Calculated properties

Calculations on As substituting for S (site 3 of 3) in TaMo3S6Se2 (P-6m2) (1 in 18) with r²SCAN+D3(BJ) yield a substitutional energy of 1.93 eV.
Calculations on Pd substituting for In in In2Si2O7 (C2/m) (1 in 6) with HSE (remark: doubtful: it includes the strain energy of another functional's geometry) yield a substitutional energy of 4.55 eV.
With HSE, we obtain for tin substituting for arsenic (Sn(As)) in aluminum arsenide (AlAs) (P42/mnm) (1 in 16) (remark: doubtful: it includes the strain energy of another functional's geometry) a substitutional energy of 2.86 eV.
With r²SCAN, we obtain for Ti substituting for Zr in Zr2Si (I4/mcm) (1 in 16) a substitutional energy of 0.44 eV.